Simulation summary

compound & space group & system & method & remark & calculated band gap [eV] & experimental value \\
\hline
Bi$_2$Ga$_2$AlSb$_5$ (bismuth gallium aluminum antimonide) & R3m & - & r2SCAN & - & 0.00 & - \\
InNbCu$_4$ intermetallic & F-43m & - & MS0 & - & 0.00 & - \\
MnO (manganese oxide) & Cmc2$_1$ & - & HSE12s & doubtful: it relaxed to a cell whose proportions differ from the given one's by over 8% & 2.42 & MnO (Fm-3m): band gap = 3.7 eV \\
ZrCoNiSi$_2$ (zirconium cobalt nickel silicide) & I-4m2 & uniaxial strain ε = -1% along [001] & HSE06 & - & 0.00 & - \\
LaYO3 & P-6m2 & - & PBE0 & - & 3.91 & - \\
ordered In$_{0.25}$Al$_{0.75}$Sb$_{0.5}$As$_{0.5}$ & Cm & - & r2SCAN & - & 0.40 & - \\
Bi2SSe2 & R-3m & - & HSE06+D3 & - & 0.90 & - \\
ordered AlP$_{0.75}$As$_{0.25}$ & Amm2 & (010)-plane biaxial strain: -1.5% & r²SCAN+D3(BJ) & - & 1.57 & - \\
Ge$_4$S$_7$O & P1 & - & HSE06 & - & 3.07 & - \\
Ti$_2$TaSiC$_4$ & P3m1 & uniaxial strain ε = -2.4% along [0001] & HSEsol & - & 0.00 & - \\
ZnCu$_2$SiS$_2$Te$_2$ & C2 & - & B3LYP & - & 1.89 & - \\
Sn2Ge5Si & P3m1 & -3% uniaxial strain along [0001] & HISS & - & 0.00 & - \\
ε-TiO & - & (10-10)-plane biaxial strain: -2.4% & r2SCAN & - & 0.00 & - \\
Cd$_6$S$_3$Se$_2$Te & R3m & - & HSE06 & - & 0.77 & - \\
CaBi2O4 & R-3m & on the lattice of SrBi2O4 & DD-r²SCANH & - & 4.04 & - \\
Y$_2$MgSiO$_6$ & R-3 & - & r²SCAN50+SOC & - & 10.45 & - \\